Simulation summary

| crystal | space group | system | functional | remark | result | observed |
|---|---|---|---|---|---|---|
| AgLaPt2Zn2 | Cccm | - | r2SCAN+SOC | doubtful | density of states within about 0.4 eV of the Fermi level 0.422 states/eV per atom | - |
| MoN2 | P6422 | - | DFT (PBEsol) | - | highest zone-centre vibration of the computed cell 1116 cm⁻¹ | - |
| AlCuMo3Nb3 | R3 | - | DFT-LDA | - | density of states within about 0.2 eV of the Fermi level 1.053 states/eV per atom | - |
| KCdBiCl6 | P312 | - | DD-r2SCANH | - | calculated smallest direct gap 6.478 eV | - |
| dibarium germanate (Ba2GeO4) | I4/mmm | -1% [001] uniaxial strain | HSE06 hybrid DFT | - | lattice constant a 3.993 Å; lattice constant c 12.91 Å; density 6.638 g/cm³; mean distance to the nearest neighbour 2.142 Å; shortest distance from O to its first shell of neighbours 1.854 Å; longest distance from O to its first shell of neighbours 1.996 Å | unstrained Ba2GeO4 (orthorhombic, Pnma): density = 5.71 g/cm³ |
| CaMg2SeS2 | Immm | - | SCAN+rVV10 | doubtful | mean electron mass 0.46 m_e | - |
| ordered Zr0.5Ti0.5Ta2Mo3 | C2/m | external pressure of 5 GPa | PET-OMat-S (machine-learned potential) | - | lowest optical phonon at the zone centre (negative if imaginary) 106.2 cm⁻¹ | - |
| CaHfN2 | P4/nmm | - | mBEEF | - | volume 16 Å³/atom | - |
| BaLa | P-3m1 | at the lattice parameters of BaSr | r2SCAN meta-GGA | - | calculated band gap 0.0 eV | - |
| Al2BaO6Zr | P-3m1 | - | B1WC | - | calculated band gap 3.6 eV | - |
| RhTi2 | I4/mmm | biaxially strained by -3.6% in the (001) plane | SG4 | - | lowest optical phonon at the zone centre (negative if imaginary) 189.0 cm⁻¹ | - |
| BaCuGaSn2 | I4mm | - | DFT (PBEsol) | - | density of states within about 0.2 eV of the Fermi level 0.332 states/eV per atom; shear modulus (Hill average) 34.77 GPa; Young's modulus (Hill average) 87.00 GPa; elastic constant C11 93.92 GPa; elastic constant C12 35.45 GPa; elastic constant C13 43.13 GPa | - |